Simulation summary

Pd migration by the interstitial mechanism in Ta (P42/mnm) was studied in optB86b-vdW on r²SCAN geometries (remark: the same calculation in r2SCAN missed its lab check), where its maximum saddle-point energy along the path, referenced to the guest atom on a substitutional site equals 4.38 eV.